Computed values

10H-SiC (space group No. 156), B dopant on a Si site (B_Si)
functional: derived from HSE06, and from the study of a defect (r²SCAN, against HSE06's band edges)
energy separation between the dopant's acceptor level and the closer band edge: 0.67 eV